Calculated properties

NiVSrAs2 (space group I-4m2, tetragonal) was studied in DFT-LDA, where its computed band gap E_g equals 0.00 eV. ordered Si0.25Ge0.75 (space group P3m1, trigonal) ((0001) in-plane biaxial strain of +3%, no out-of-plane cell relaxation) was studied in HSEsol, where its computed band gap E_g equals 0.34 eV. Within rVV10, C4H10S (space group P1, triclinic) is found to have a computed band gap E_g of 3.74 eV. Within HSE06 hybrid DFT, Bi2SnHg (space group Fm-3m, cubic) (pressurized to 3 GPa) is found to have a computed band gap E_g of 0.00 eV. ordered In0.8Ga0.2As (space group I-4, tetragonal) was studied in WC, where its computed band gap E_g equals 0.00 eV. Measurements on In0.8Ga0.2As (alloy, F-43m) find a band gap of 0.51 eV (film, 300 K, direct, epitaxial single crystal on (100) GaAs, n = 1e17 to 1e18 cm-3, electroreflectance). Within HSE06 hybrid DFT, CoMoV3Ti3 (space group R3, rhombohedral) is found to have a computed band gap E_g of 0.00 eV. Within r2SCAN meta-GGA, ordered Hg0.25Cd0.75S0.875Se0.125 (space group P3m1, trigonal) (-1% equibiaxial strain in (11-20)) is found to have a computed band gap E_g of 0.70 eV. Within MN15, CrCsTe2 (space group R3m, rhombohedral) (pressurized to 1.5 GPa) is found to have a computed band gap E_g of 1.76 eV. Within HSE06 hybrid DFT, Au6Si (space group R-3m, rhombohedral) is found to have a computed band gap E_g of 0.00 eV. Within sX-LDA, CuMgBa (space group P4/nmm, tetragonal) is found to have a computed band gap E_g of 0.00 eV. Within AM05, Sc3GeN2 (space group P63/mmc, hexagonal) is found to have a computed band gap E_g of 0.00 eV. YC2 (space group C2/c) was studied in HSE06 hybrid DFT, where its computed band gap E_g equals 0.00 eV. As measured, YC2 (CaC2 type (C11a), body-centred tetragonal, I4/mmm) has a band gap of 0 eV (a metal, no gap). NbSiSe (space group P4/nmm, tetragonal) ((001) in-plane biaxial strain of +1.6%, no out-of-plane cell relaxation) was studied in SOGGA, where its computed band gap E_g equals 0.00 eV. Within r2SCAN meta-GGA, VCr3Cu2S8 (space group R-3m, rhombohedral) is found to have a computed band gap E_g of 0.00 eV. Within r2SCAN meta-GGA, Zr2V2B3 (space group C2/m) (+2% biaxial strain in the (010) plane, other dimensions held) is found to have a computed band gap E_g of 0.00 eV. AlOsRuZr (space group F-43m, cubic) (keeping the ZrRuFeAl lattice) was studied in DFT-LDA, where its computed band gap E_g equals 0.00 eV. BTe (space group Fmm2, orthorhombic) (+3.38% shear, axes [010] and [100]) was studied in r²SCAN+rVV10, where its computed band gap E_g equals 1.50 eV. B2 calcium oxide (pressurized to 6 GPa) was studied in rSCAN, where its computed band gap E_g equals 3.33 eV. As measured, CaO (Fm-3m) at ambient pressure has a band gap of 7.0 eV. ZnIr4Ca2Si3 (space group P-4m2, tetragonal) was studied in HSE06 hybrid DFT, where its computed band gap E_g equals 0.00 eV. Within SG4, zinc-blende indium antimonide is found to have a computed band gap E_g of 0.00 eV. When it is measured, the band gap is 0.17 eV (sphalerite, 300 K, direct). Sn4Pd2Ag (space group R-3m, rhombohedral) was studied in MS2, where its computed band gap E_g equals 0.00 eV. Within HSE06 hybrid DFT, TiV3Si2C6 (space group P3m1) is found to have a computed band gap E_g of 0.00 eV. C17H15NO4 (space group P1, triclinic) (+1% equibiaxial strain in (001)) was studied in B3LYP, where its computed band gap E_g equals 3.69 eV. C5H12N2S (space group P21/c, monoclinic) (pressurized to 1 GPa) was studied in HSE06+D3(BJ), where its computed band gap E_g equals 5.10 eV.